Calculated properties

[DFT (r2SCAN)] Ca2Au3Si [Pmm2]: PDOS(E_F) of calcium 3d orbitals per eV per atom of Ca = 0.27, PDOS(E_F) of gold 5d orbitals per eV per atom of Au = 0.058, PDOS(E_F) of silicon 3p orbitals per eV per atom of Si = 0.50
[DFT (r2SCAN)] FeAsP [Pmn21]: 3p orbital population per P atom (occupied states) = 3.4, mean energy of the filled phosphorus 3p states measured from the valence band edge = -3.65 eV
[r2SCAN+rVV10] K3USb3Se8 [R-3m]: magnitude of e²qQ/h at the Sb site = 43.0 MHz, highest-frequency Sb NQR line = 11.6 MHz
[DFT (r2SCAN)] Sr2PtAu3Ga4 [P-4m2]: real part of the dielectric constant at a wavelength of 633 nm = -14, optical dielectric constant (imaginary part, 633 nm) = 17
[DFT (r2SCAN)] Ti2MnFe [P4/mmm, #123]: magnetic moment = 0.17 μ_B/atom
[r2SCAN with spin–orbit coupling] Sr2AuP [R-3m, #166]: VB split-off energy = 0.092 eV, spin-splitting energy ΔE (VB) = 0.00 meV, valence-band linear Rashba/Dresselhaus spin-splitting coefficient = 0.00 eV Å, conduction-band spin splitting Δ_c = 0.00 meV, conduction-band spin-splitting constant α = 0.00 eV Å
[r2SCAN+U] InCrF6 [R-3, #148]: ⟨q_Bader⟩(In) = 2.26 e, ⟨q_Bader⟩(Cr) = 2.10 e, ⟨q_Bader⟩(F) = -0.73 e
[DFT (r2SCAN)] La2Ag6Al9 [P6/mmm]: volume-normalised absorption cross-section of a small spherical particle in water over 400–700 nm = 17 μm²/μm³, volume-normalised absorption cross-section of a small spherical particle in water over 700–1350 nm = 4.7 μm²/μm³
[DFT (r2SCAN)] chromium monophosphide (CrP) [P-6m2, #187]: Fermi-level density of states = 0.47 per eV per atom
[DFT (r2SCAN)] Sc3MgC [Pm-3m, #221]: real part of the dielectric constant at a wavelength of 633 nm = 9.4, optical dielectric constant (imaginary part, 633 nm) = 20
[r2SCAN+rVV10] La2GeTe [R-3m, #166]: spectral position of the reflectivity minimum = 620 nm, reflectance at the dip = 29 %
[DFT (r2SCAN)] Ce2ReAl3 [P63/mmc, #194]: Drude plasma energy ħΩ_p = 1.77 eV, rms electron group velocity at E_F = 1.94 ×10⁵ m/s, ρ_0 × λ = 34.8 ×10⁻¹⁶ Ω m², minimum unscreened plasma frequency = 1.46 eV, max. plasma freq. = 1.90 eV, product of resistivity and electron mean free path along the most favourable axis = 30.3 ×10⁻¹⁶ Ω m²
[DFT (r2SCAN)] CuC2N8·H2O [C2/c]: main component V_zz of the EFG tensor at Cu = -11.8 ×10²¹ V/m², EFG asymmetry parameter η at the Cu site = 0.10, magnitude of e²qQ/h at the Cu site = 62.7 MHz, highest-frequency Cu NQR line = 31.4 MHz, main component V_zz of the EFG tensor at C = -1.02 ×10²¹ V/m², EFG asymmetry parameter η at the C site = 0.33
[r2SCAN+rVV10] MgMn2Te4 [Fd-3m, #227]: shear modulus = 10.1 GPa, Young's modulus of elasticity = 28.3 GPa, negative ratio of transverse to axial strain = 0.40, crystal density = 5.34 g/cm3, hydrostatic bulk modulus = 47.5 GPa, elastic anisotropy index Aᵁ = 2.9
[DFT (r2SCAN)] ordered Hf0.5Ti0.5Rh [P4/mmm, #123]: mean Bader basin volume V_Bader of Hf = 12.8 Å^3, mean Bader basin volume V_Bader of Ti = 10.1 Å^3, mean Bader basin volume V_Bader of Rh = 20.5 Å^3
[r2SCAN+rVV10] Rb2La2CeS6 [C2/m, #12]: mean Bader basin volume V_Bader of Rb = 29.3 Å^3, mean Bader basin volume V_Bader of La = 21.6 Å^3, mean Bader basin volume V_Bader of Ce = 18.7 Å^3, mean Bader basin volume V_Bader of S = 35.8 Å^3